First-principles data

With DFT (r2SCAN), we obtain for the (001) face of Cs2VF4 (I4/mmm) (21.9 Å thick layer) (remark: not the ground state; doubtful) a calculated VBM–CBM gap of 0.80 eV. With TASK, we obtain for the (0001) surface of Ag2ZrCl6 (R-3) (5.8 Å film) an electron affinity χ of 4.02 eV. Calculations on the (010) face of Sc2Ni2Si (C2/c) (10.0 Å thick layer) with MACE-MPA-0 (machine-learned potential) yield a specific surface energy of 1.57 J/m^2. With DFT (r2SCAN), we obtain for a thin film exposing the (001) face of NiAu (~14 Å thick) a near-Fermi-level density of states (DOS, window half-width ≈ 0.2 eV) of 0.754 states/eV per atom, a spin polarisation in the vicinity of the Fermi level of -58.56 % and a maximum local spin moment of 0.743 μB. With rev-vdW-DF2, we obtain for the (100) face of Sr2InSn (P2_1/m) (18.7 Å thick layer) a near-Fermi-level density of states (DOS, window half-width ≈ 0.2 eV) of 0.604 states/eV per atom. With BLYP, we obtain for the (10-10) face of Mg3La3AuIn2 (P-62m) (6.6 Å thick layer) a vacuum work function of 1.94 eV. With HSE12, we obtain for the (11-20) face of SrCuBi (P6_3/mmc) (4.6 Å thick layer) a calculated minimum direct energy gap of 1.579 eV. Calculations on the neutral C interstitial in Sr3MgY3S8 (R-3m) (30-site supercell, all Δμ = 0 relative to the elemental phases) with PET-MAD-S 1.6 (machine-learned potential) yield an E_f of 3.66 eV. With DFT (LDA), we obtain for Sr5N2SeS (Cm) a mean atomic volume of 24.3 Å3/atom. With DFT (PBEsol), we obtain for ordered Cs0.5K0.5NaTe0.5Se0.5 (Pm) a mean atomic volume of 33.7 Å3/atom. Calculations on Sn3Si5 (P-4m2) with DFT (PBEsol) yield a calculated HOMO-LUMO gap of 0.079 eV. With DFT (PBEsol), we obtain for the (010) face of Ca3Mg2In3 (Immm) (4.9 Å thick layer) a vacuum work function of 2.75 eV. With DFT (PBEsol), we obtain for a neutral Cd-on-Al antisite in CuCdAlS3 (Cm) (36-atom cell) a mean outward relaxation of the nearest neighbours around the defect of 0.201 angstrom and a maximum host-atom displacement of 0.213 angstrom. Calculations on the (100) face of LaY2In (I-4m2) (9.5 Å thick layer) with MACE-MPA-0 (machine-learned potential) yield a specific surface energy of 0.86 J/m^2. With DFT (PBEsol), we obtain for CaLa4Y (P4/mmm) a near-Fermi-level density of states (DOS, window half-width ≈ 0.2 eV) of 1.401 states/eV per atom, a VRH shear modulus G of 16.83 GPa, an E_Hill of 41.89 GPa, a C11 of 56.60 GPa, a C12 of 3.47 GPa and a C13 of 21.09 GPa. Calculations on an ultrathin sheet of Mg2Ga2S2Se3 (P-3m1) (1 ML) with HISS yield a calculated VBM–CBM gap of 2.26 eV. Calculations on NiPdZn10 (Imm2) with HSEsol+SOC yield a near-Fermi-level density of states (DOS, window half-width ≈ 0.4 eV) of 0.235 states/eV per atom. Calculations on a Te substitutional on S (site 2 of 2) in a sheet of HfS2Br2 (1/12 substitution) with hybrid DFT (HSE06) yield a ΔE_sub of 0.88 eV. Calculations on NiCu4 (I4/mmm) with EAM (force field) yield a compression modulus of 145 GPa. Calculations on an Ag substitutional on Pt in RuPtNi2Al4 (P4/mmm) (1/4 substitution) with DFT (r2SCAN) yield a lattice parameter a of 4.169 angstrom, a lattice parameter c of 5.886 angstrom, a mean dopant-site bond length (CN = 8) of 2.634 angstrom and a volumetric strain based on volume per atom of 0.675 %. With PBEsol+SOC, we obtain for a Sn substitutional on Te in beta-tellurium trioxide (1/8 substitution) a net magnetic moment of the simulation cell (spin only) of 2 μB, a maximum local spin moment of 0.152 μB and a largest single-atom μ_orb (magnitude) of 0.003 μB. Calculations on a neutral Y vacancy in a sheet of Y2GeCl2 (45-atom cell) with vdW-DF3-opt1 (remark: doubtful) yield a vacuum work function of 4.54 eV. With DFT (PBEsol), we obtain for the (11-20) surface of ScZrN2 (R-3m) (4.8 Å film) a specific surface energy of 3.15 J/m^2. With hybrid DFT (HSE06), we obtain for ZrRhGa (P-62m) (remark: doubtful: the cell's symmetry or starting geometry may have kept it from a lower structure) a near-Fermi-level density of states (DOS, window half-width ≈ 0.4 eV) of 0.427 states/eV per atom. Calculations on the (110) face of TaRuCoGa (F-43m) (6.4 Å thick layer) with HISS yield a calculated VBM–CBM gap of 0.00 eV. Calculations on a neutral Ta vacancy (site 1 of 2) in Ta3NiS6 (P6322) (40-atom cell) with PBEsol+DMFT yield a largest paramagnetic-state d-shell local moment at long times of 0.602 μB and a largest instantaneous d-electron local moment of 1.119 μB. With DFT (r2SCAN), we obtain for a Na substitutional on Sr in alpha-Sr2VO4 (1/10 substitution) a ΔE_sub of 2.73 eV. Calculations on Ga5AlAs3Sb3 (Pm) with DFT (r2SCAN) yield a lattice parameter a of 7.248 angstrom, a cell length b of 4.185 angstrom and a lattice parameter c of 10.24 angstrom. With PBEsol+SOC, we obtain for B2 YbIn (remark: 4f levels left out) a calculated VBM–CBM gap of 0.00 eV. With DFT (r2SCAN), we obtain for a neutral Al-on-Mg antisite (next to 4 Al, 9 Mg and 1 Sr) in SrMg7Al5 (Cm) (26-atom cell) a near-Fermi-level density of states (DOS, window half-width ≈ 0.4 eV) of 0.372 states/eV per atom. With OFR2, we obtain for ScZrZn2 (Fm-3m) (remark: doubtful: it includes the strain energy of another functional's geometry) a formation energy from the elements of -0.32 eV per atom. Calculations on the neutral O interstitial in Y10Sn3As3 (P-62m) (32-site supercell, all Δμ = 0 relative to the elemental phases) with MACE-MPA-0 (machine-learned potential) yield an E_f of -5.85 eV.